- trigonal W₂C (tungsten carbide) in P3̄1m, Na in solid solution, rich limits from the elemental reference phases or the onset of spontaneous vacancy formation, neglecting secondary compound phases: DFT-r2SCAN (remark: this method missed its lab check) Q (V_W mechanism, equilibrium, W-rich, from the most stable site) 4.58 eV, equilibrium Ea for W-vacancy-assisted diffusion from the ground-state site, C-rich 4.54 eV